Compound & Space group & Case & Functional & Remark & Result & measured \\
\hline
GaGeAsO$_{6}$ & P312, trigonal & - & r²SCAN+rVV10 & - & cell volume per atom 9.4 Å³/atom & - \\
BeGaAsTe & Pmn2$_{1}$, orthorhombic & - & r²SCAN+rVV10 & - & mass density 5.21 g/cc; energy relative to the most stable decomposition products 11 meV per atom; atomisation energy per atom 3.56 eV atom⁻¹ & - \\
I-Cu2WS4 & I-42m & neutral S vacancy, S-rich & r²SCAN+rVV10 & - & formation enthalpy 3.41 eV & - \\
Zr$_{5}$TiMo$_{12}$O$_{47}$Se & P1, triclinic & - & HSE & - & theoretical direct band gap 2.30 eV; theoretical band gap in the presence of spin-orbit coupling 2.26 eV & - \\
KMn$_{3}$Sb$_{4}$ & P$\bar{3}$m1, trigonal & - & r²SCAN & the magnetic order is undecided & total magnetic moment per atom 1.30 Bohr magnetons per atom & - \\
BaCuP & Pnma & neutral Cu vacancy & r²SCAN & - & change in net magnetic moment per vacancy 1 μB & - \\
Na2TeO4 & Pbcn & - & r²SCAN & - & formation energy -1.55 eV atom⁻¹ & Na2TeO4 (phase not stated): formation enthalpy = -1270.7 kJ/mol (298 K) \\
HgCd3Te4 & P-43m & - & r²SCAN+rVV10 & - & formation energy -0.42 eV atom⁻¹ & - \\
NiRuP$_{6}$ & C2/m, monoclinic & helium interstitial (He$_\text{i}$) & r²SCAN & - & E$_{bind}$ (single He interstitial) -0.17 eV; ΔV$_{rel}$(He_i) 0.8 Å³; M$_{tot}$(host cell + one He atom) − M$_{tot}$(host cell) 0.00 μB & - \\
Mn$_{2}$InN & P4/nmm, tetragonal & - & r²SCAN & - & mass density 6.91 g/cc; energy relative to the most stable decomposition products 71 meV per atom; atomisation energy per atom 3.73 eV atom⁻¹; electronic density of states at the Fermi level N(E$_{F}$) 0.52 per eV per atom & - \\
Ta$_{26}$W$_{3}$Bi & P4/mmm, tetragonal & - & GGA-PBEsol & - & cell volume per atom 17.7 Å³/atom & - \\
Nb$_{6}$Ni$_{16}$Ge$_{3}$As$_{4}$ & R$\bar{3}$m, rhombohedral & - & r²SCAN & - & elastic shear modulus 69 GPa; Young modulus 187 GPa & - \\
Pd$_{6}$Zn$_{2}$B & Fm$\bar{3}$m, cubic & - & r²SCAN & - & cell volume per atom 14.0 Å³/atom & - \\
LaNi$_{4}$Ru & Cmmm, orthorhombic & (110) slab & r²SCAN & - & electron work function 2.67 eV & - \\
Y$_{2}$CdGa$_{3}$Ge & P$\bar{3}$m1, trigonal & (0001) slab & PET-MAD, on structures that it relaxed and DFT didn't & on (0001), O next to Cd, H to Cd and Ge & E$_{a}$(H$_{2}$O(g) dissociative adsorption, MLIP//MLIP) 0.73 eV; ΔE‡(H$_{2}$O* dissociation, MLIP//MLIP) 1.22 eV; H$_{2}$O dissociation TS energy from a machine-learning potential on structures it optimized 0.73 eV & - \\
Tl$_{2}$Cr$_{3}$O$_{12}$ & R$\bar{3}$, rhombohedral & - & r²SCAN+U & - & bulk modulus K 21 GPa & - \\
Ti$_{2}$Mo$_{5}$Bi$_{2}$ & I4/mmm, tetragonal & - & rev-vdW-DF2 & - & mass density 9.71 g/cc; energy relative to the most stable decomposition products 66 meV per atom; electronic density of states at the Fermi level N(E$_{F}$) 0.72 per eV per atom & - \\
WCoBa2O6 & Fm-3m, cubic & - & r²SCAN+U & - & bulk modulus K 141 GPa & - \\
ThTe$_{2}$ & Pnma, orthorhombic & - & r²SCAN & - & elastic shear modulus 23 GPa; Young modulus 62 GPa & - \\
LaNbO$_{3}$ & Pnma, orthorhombic & spin-restricted & r²SCAN & - & cell volume per atom 13.2 Å³/atom & - \\
Ga$_{2}$GeO$_{5}$ & Pnnm, orthorhombic & - & HSE & - & theoretical direct band gap 4.50 eV; theoretical band gap in the presence of spin-orbit coupling 4.50 eV; mass density 4.92 g/cc; energy relative to the most stable decomposition products -4 meV per atom & density = 4.98 g/cm³ \\
Ir$_{5}$B$_{2}$P & I4/mcm, tetragonal & - & r²SCAN & - & bulk modulus K 293 GPa & - \\
V$_{4}$Pd$_{2}$C$_{3}$ & P$\bar{3}$m1, trigonal & - & r²SCAN & - & mass density 7.67 g/cc; energy relative to the most stable decomposition products 45 meV per atom; atomisation energy per atom 6.01 eV atom⁻¹; electronic density of states at the Fermi level N(E$_{F}$) 0.61 per eV per atom & - \\
chalcopyrite BeSiN$_{2}$ & - & neutral nitrogen vacancy (V$_\text{N}$) & r²SCAN & - & change in net magnetic moment per vacancy 1 μB & - \\